DFT results

compound; space group; case; functional; result
Mg2Cd2SiGeO8; Imm2; -; PBEsol; electron effective mass 0.27 mₑ
orthorhombic Ge3Si5; Cmm2, #35; pressurized to 6 GPa; optB88-vdW; volume per atom 20.2 Å³/atom